Q: What does rev-vdW-DF2 give for CH3CC adsorbate on Si-terminated RhSi(011) with the MnP structure (lattice axes b < a < c) (remark: this method missed its lab check)?
A: The energy of formation from CH4(g) and H2(g) is 3.64 eV.

Q: What does optB88-vdW//rev-vdW-DF2 give for SiICH3 adsorbate on the silicon-terminated (112) face of tetragonal-phase MoSi2 (remark: the same calculation in rev-vdW-DF2 missed its lab check)?
A: The formation energy (gas-phase reference states: CH4, SiH4, HI, H2) is -1.43 eV.

Task: estimate the RPBE//rev-vdW-DF2 result for Zn(dmap) adsorbed on Cu(111) (dmap: 1-dimethylamino-2-propoxide) (remark: the same calculation in rev-vdW-DF2 missed its lab check).
Answer: reaction energy of formation from solid zinc and the gases CH4, H2O, NH3 and H2 5.55 eV

Q: What does r2SCAN+rVV10//rev-vdW-DF2 give for Ta(C2H4)I4 surface species on an Al3Ta(110) slab with aluminum termination (remark: the same calculation in rev-vdW-DF2 missed its lab check)?
A: The formation energy relative to Ta(s), CH4(g), HI(g) and H2(g) is -3.19 eV.

Task: estimate the r2SCAN meta-GGA result for amorphous indium zinc oxide (1:1 In:Zn) with one O replaced by F (oxygen position formerly bound to zinc at 1.93, 1.95 and 2.18 Å and indium at 2.05 Å, Fermi level at the bottom of the conduction band, relative to half a molecule each of F2 and O2) (remark: a learned potential made the glass; not checked against measurements; one site in one model; in a larger cell the conduction band may take its electrons; includes a lasting rearrangement of the glass).
Answer: formation energy of the defect in the -1 charge state 3.58 eV

Task: estimate the rev-vdW-DF2 result for SiH3 on Si-terminated CoSi2(111) with a preadsorbed CO density of 3.6 × 10¹⁴ cm⁻² (1.12 nm² of surface per periodic cell) (remark: this method missed its lab check on clean surfaces).
Answer: energy of formation from SiH4(g) and H2(g) -0.58 eV and change in E_ads with respect to the pristine surface (positive = less strongly bound) 0.30 eV

Task: estimate the r2SCAN meta-GGA result for interstitial F in non-crystalline Ga-Zn oxide of metal ratio Ga:Zn = 1:2 (site of a twofold-coordinated fluoride anion at charge -1, F–Zn distances of 2.03 and 2.16 Å, Fermi energy at the conduction band edge, with respect to ½F2) (remark: a learned potential made the glass; not checked against measurements; one site in one model).
Answer: formation energy of the defect in the -1 charge state -3.15 eV

Q: What does DD-PBE0 give for amorphous indium gallium oxide (1:5 In:Ga) with one O replaced by N (O position with first-shell Ga at 1.87, 1.89 Å and In at 2.13 Å in the undefected host, E_F at the CB minimum, (1/2)N2 and (1/2)O2 as energy references) (remark: a learned potential made the glass; not checked against measurements, and a related check on crystals missed; one site in one model)?
A: The formation energy of the defect in the +1 charge state is 6.07 eV and the formation energy of the defect in the -1 charge state is 2.87 eV.

Q: What does r2SCAN meta-GGA give for F interstitial in 4:2:3 (In:Ga:Zn) amorphous In-Ga-Zn oxide (site of a threefold-coordinated fluoride anion at charge -1, F–In distances of 2.25, 2.31 and 2.46 Å, Fermi energy at the conduction band edge, with respect to ½F2) (remark: a learned potential made the glass; not checked against measurements; one site in one model)?
A: The formation energy of the defect in the -1 charge state is -3.22 eV.

Task: estimate the RPBE//rev-vdW-DF2 result for Ti(HN(CH3)2)(N(CH3)2)N adsorbed on N/Ti-terminated TiN(100) (remark: the same calculation in rev-vdW-DF2 missed its lab check).
Answer: formation energy relative to Ti(s), CH4(g), NH3(g) and H2(g) 3.95 eV

Task: estimate the optB88-vdW//rev-vdW-DF2 result for CH3CHCH adsorbed on W(110) (remark: the same calculation in rev-vdW-DF2 missed its lab check; some starts fell apart, so it may be short-lived).
Answer: energy of formation from CH4(g) and H2(g) 1.17 eV

Q: What does HISS give for O-vacancy defect near the interface of an amorphous SiO2 film on amorphous InGaZnO4 (model #2) (a-InGaZnO4 side, 6.4 Å from interface 2, local coordination 2 Ga + 1 In + 1 Zn, Fermi level at the valence band maximum of a-InGaZnO4, O2 molecule reference) (remark: one site in one model; includes a wider rearrangement of the stack; not converged with the cell's size; a lower structure may be missing; not checked against measurements)?
A: The formation energy, charge state +2 is -3.17 eV.

Task: estimate the r2SCAN meta-GGA result for interstitial H in non-crystalline In-Zn oxide of metal ratio In:Zn = 5:1 (site-averaged, E_F at the CBM, relative to ½H2) (remark: a learned potential made the glass; not checked against measurements).
Answer: formation energy of the defect in the +1 charge state -1.41 eV and E_form at charge -1 (only hydride sites included at charge -1) 1.64 eV

Task: estimate the optB88-vdW//rev-vdW-DF2 result for atomic H adsorbed on Si-terminated Mo5Si3(110) (remark: the same calculation in rev-vdW-DF2 missed its lab check).
Answer: formation energy referenced to gas-phase H2 -0.52 eV

Task: estimate the r2SCAN+rVV10//rev-vdW-DF2 result for TaH3(cyclo[CCHCHCHCH])Cp adsorbed on Si-terminated TaSi2(10-12) (remark: the same calculation in rev-vdW-DF2 missed its lab check).
Answer: formation energy relative to Ta(s), CH4(g) and H2(g) 10.31 eV

Q: What does HSE06 hybrid DFT give for interstitial O in amorphous InGaZnO4 (cooled at 3 K/ps) (at a site where it rests at charge 0 as a peroxide ion, with O bonded to Ga at 1.98 Å, In at 2.39 Å, In at 2.48 Å, and O bonded to Zn at 2.09 Å, Zn at 2.12 Å, Ga at 2.13 Å, Fermi level at the conduction band minimum, against ½O2) (remark: a learned potential made the glass; not checked against measurements, and a related check on crystals missed; a single hole may be bound too weakly; one site in one model)?
A: The formation energy of the defect in the -1 charge state is 0.60 eV.

Q: What does GGA-PBEsol give for Al di-vacancy in Al (space group Fm-3m) (remark: the same calculation in r2SCAN missed its lab check on diffusion in compounds, but not in pure metals)?
A: The formation energy is 1.52 eV.

Q: What does optB88-vdW//rev-vdW-DF2 give for Al(CH3) adsorbed on the mixed aluminum/scandium-terminated (111) face of Al3Sc already carrying 13.8 aluminum adatoms per square nanometer (1.16 nm² of surface per periodic cell) (remark: the same calculation in rev-vdW-DF2 missed its lab check on clean surfaces)?
A: The formation energy relative to Al(s), CH4(g) and H2(g) is 0.18 eV and the change in E_ads with respect to the pristine surface (positive = less strongly bound) is 0.22 eV.

Q: What does optB88-vdW//rev-vdW-DF2 give for RuCl(CO)3 surface species on a RuAl(100) slab with aluminum termination (remark: the same calculation in rev-vdW-DF2 missed its lab check; some starts fell apart, so it may be short-lived)?
A: The reaction energy of formation from solid ruthenium and the gases CH4, H2O, HCl and H2 is 2.37 eV.

Q: What does optB88-vdW//rev-vdW-DF2 give for CHCHCHCCH on Hf/N-terminated HfN(100) (remark: the same calculation in rev-vdW-DF2 missed its lab check; the program warned about an electronic state)?
A: The energy of formation from CH4(g) and H2(g) is 5.58 eV.

Q: What does r2SCAN+rVV10//rev-vdW-DF2 give for AlCpCl adsorbed on Al/Ir-terminated IrAl(110) (remark: the same calculation in rev-vdW-DF2 missed its lab check)?
A: The formation energy relative to Al(s), CH4(g), HCl(g) and H2(g) is 1.78 eV.

Q: What does optB88-vdW//rev-vdW-DF2 give for Ta(CH3)NCl2 adsorbed on the N termination of epsilon-TaN(10-11) (remark: the same calculation in rev-vdW-DF2 missed its lab check)?
A: The reaction energy of formation from solid tantalum and the gases CH4, HCl, NH3 and H2 is -5.57 eV.

Q: What does HSE06 hybrid DFT give for a vacant O site near the boundary between a nitrided SiO2 film and the polar faces of the 4H polytype of SiC (2.3 Å into the amorphous SiO2 from interface 2, the C face, (000-1), of 4H-SiC against nitrided SiO2, at a site bonded to 2 Si, Fermi level at the VBM of 4H-SiC, against O2 molecules) (remark: one site in one model; not checked against measurements)?
A: The formation energy, charge state +1 is 4.94 eV and the formation energy, charge state 0 is 5.58 eV.

Q: What does r2SCAN meta-GGA give for F interstitial in 4:1:1 (In:Ga:Zn) amorphous In-Ga-Zn oxide (site occupied as fluoride at defect charge -1, F lying 2.16 and 2.27 Å from two In cations and 2.41 Å from one Zn, electron chemical potential at the CBM, ½F2 reference state) (remark: a learned potential made the glass; not checked against measurements; one site in one model)?
A: The formation energy of the defect in the -1 charge state is -3.23 eV.

Task: estimate the RPBE//rev-vdW-DF2 result for the oxygen adatom on the (111) face of rhodium with a pre-existing C5H5 adlayer of 1.3 rings per nm² (1.57 nm² of surface per periodic cell) (remark: the same calculation in rev-vdW-DF2 missed its lab check on clean surfaces).
Answer: energy of formation from H2O(g) and H2(g) 0.65 eV

Task: estimate the RPBE//rev-vdW-DF2 result for adsorbed CH3C(O)CHCHCHCH on Ru(0001) (remark: the same calculation in rev-vdW-DF2 missed its lab check).
Answer: reaction energy to form it from the gases CH4, H2O and H2 7.03 eV

Q: What does rev-vdW-DF2 give for star-C4 adsorbed on Si-terminated NiSi2(111) (star-C4: three bare carbon atoms around a fourth) (remark: this method missed its lab check; the surface itself rearranges)?
A: The energy of formation from CH4(g) and H2(g) is 10.58 eV.

Task: estimate the RPBE//rev-vdW-DF2 result for Ru(CH3C(CH)C(CH2)CH3)(CO)3 adsorbed on Ru/Si-terminated CsCl-type RuSi(110) (remark: the same calculation in rev-vdW-DF2 missed its lab check).
Answer: formation energy relative to Ru(s), CH4(g), H2O(g) and H2(g) 12.92 eV

Task: estimate the r2SCAN+rVV10//rev-vdW-DF2 result for adsorbed CH2C(C)CH2 on Mo(111) (remark: the same calculation in rev-vdW-DF2 missed its lab check).
Answer: energy of formation from CH4(g) and H2(g) 3.21 eV

Q: What does r2SCAN+rVV10//rev-vdW-DF2 give for H(ads) on Ir(111) predosed with P to 5.0 atoms per nm² (1.61 nm² of surface per periodic cell) (remark: the same calculation in rev-vdW-DF2 missed its lab check on clean surfaces)?
A: The formation energy referenced to gas-phase H2 is -0.50 eV.

Q: What does optB88-vdW//rev-vdW-DF2 give for surface-bound SiH3SiH2 on (210)-oriented TiSi (silicon termination, axial lengths b < c < a) (remark: the same calculation in rev-vdW-DF2 missed its lab check)?
A: The energy of formation from SiH4(g) and H2(g) is -1.66 eV.

Q: What does rev-vdW-DF2 give for SiHI2 on the Ni/Si-terminated NiSi(010) surface (b < a < c setting) (remark: this method missed its lab check; a bond is so stretched that an adsorbate may be little more than its pieces; some starts fell apart, so it may be short-lived)?
A: The reaction energy to form it from the gases HI, SiH4 and H2 is -2.89 eV.